formula & symmetry & case & expt. & functional & result \\
\hline
Cs1 Te4 Tl1 Y2 & P$\bar{6}$m2, #187 & (0001) in-plane biaxial strain of +1.2% & - & TASK & theoretical minimum vertical band gap 2.965 eV \\
HgBe2Zn2STe4 & P1 & - & - & HSE06 & theoretical minimum vertical band gap 2.435 eV \\
Cd4 Se3 Te1 & Cm, #8 & (100) in-plane biaxial strain of +1.2% & - & HSE06@PBE & theoretical minimum vertical band gap 1.113 eV \\
arsenic monoselenide (AsSe) & P2$_1$/c, #14 & ε_[010] = -2%, uniaxial & - & LDA & theoretical minimum vertical band gap 1.223 eV \\
Be1 Hg3 S4 & P$\bar{4}$3m, #215 & (001) in-plane biaxial strain of +2.4% & - & M06-SX & theoretical minimum vertical band gap 1.582 eV \\
gallium orthovanadate (GaVO$_4$) & P1, #1 & - & - & PBEsol & theoretical minimum vertical band gap 2.325 eV \\
F4 O2 Os1 & P6$_1$, #169 & (0001) in-plane biaxial strain of +1.5% & - & rVV10 & theoretical minimum vertical band gap 1.965 eV \\
Nb1 O5 V1 & P4/nmm, #129 & - & - & HSE06 & theoretical minimum vertical band gap 3.047 eV \\
As2 Ca3 P1 S3 Y3 & Cm, #8 & - & - & HSE06 & theoretical minimum vertical band gap 1.840 eV; directionally averaged hole effective mass (harmonic mean) 0.406 m_e \\
As1 F3 O4 Sn3 & R3, #146 & - & - & PBEsol & theoretical minimum vertical band gap 3.210 eV \\
Ba1 Ge1 Li2 S1 Se2 Te1 & Cm, #8 & - & - & MS2 & theoretical minimum vertical band gap 1.540 eV \\
CsRbLa2O4 & P-6m2 & - & - & HSE06 & theoretical minimum vertical band gap 4.489 eV; median of the energy distribution of optical transitions 10.46 eV \\
Cd1 Hg2 S1 Se2 & Imm2, #44 & - & - & PBE0 & theoretical minimum vertical band gap 1.007 eV \\
B1 Ga1 Mg1 S1 Se2 Te1 & P1, #1 & - & - & r2SCAN & theoretical minimum vertical band gap 2.590 eV \\
In2Ge2O7 & P43212 & on the lattice of Y2Ge2O7 & unstrained In2Ge2O7 (C2/m): band gap 4.43 eV & vdW-DF-cx & theoretical minimum vertical band gap 1.328 eV \\
Cd1 Se7 Zn6 & R3m, #160 & (0001) in-plane biaxial strain of +1.5% & - & DD-RSH-CAM & theoretical minimum vertical band gap 2.207 eV \\